Simulation summary

compound	symmetry	case	method	rigid decohesion energy at an opening of 0.25 Å [J/m²]	rigid decohesion energy at an opening of 0.45 Å [J/m²]	rigid decohesion energy at an opening of 0.65 Å [J/m²]	rigid decohesion energy at an opening of 0.9 Å [J/m²]	rigid decohesion energy at an opening of 1.4 Å [J/m²]	rigid decohesion energy at an opening of 2.2 Å [J/m²]
CoSi₂	Fm3̄m	(111) cleavage through a layer of substitutional Hf on Co sites, fluorite lattice, Hf sheet at 2.05 per nm² = 1 per 4 2D primitive cells, neutral cell, interplanar spacing at the cut 1.53 Å, Si termination on both cleaved faces	r²SCAN	0.368	0.916	1.469	2.045	2.720	3.038